DFT results

* AgCNSe (space group Pnnm), -1.2% biaxial strain in the (010) plane: HSE12 theoretical VBM–CBM gap 3.49 eV
* CoSn4 (space group P4/nbm), +1% biaxial strain in the (001) plane: DFT-PBEsol out-of-plane strain normal to (001) -0.405 %
* rhombohedral carbonyl sulfide (space group R3m), ε$_{biax}$ = -1% in the (10-10) plane: DFT (LDA) (remark: doubtful) m$_{h}$* (harmonic average over directions) 3.055 m_0
* FeCoPt (space group P63/mmc), at 3 GPa: PBEsol+SOC magnetic moment 1.60 μB per atom
* orthorhombic Ni$_{4}$RhFe (space group Amm2), ε$_{biax}$ = +1% in the (001) plane: DFT-PBEsol cell volume per atom 11.3 Å³/atom
* Na3SbF6 (space group R3): MS-PBEl m$_{e}$* 1.20 m_0
* alpha-krypton difluoride (space group I4/mmm): HSE06+D3 theoretical smallest valence-to-conduction band gap at the same k-point 5.554 eV
* Be2PbS3 (space group P-3m1): SCAN electronic density of states near the Fermi level (within about 0.2 eV) 0.073 states/eV per atom